Formula  Symmetry  Case  Theory  Volume [Å^3/atom]
Cu2AlInO4  R-3m  -  PBEsol  11.7
FeNiSn  F-43m  -  PBEsol  15.9
CdS2Se2Zn3  Pmm2  -  Stillinger-Weber (force field)  22.4
Zr3Se2Te4  P-3m1  -2.25% biaxial strain in the (0001) plane  r2SCAN+D3(BJ)  28.0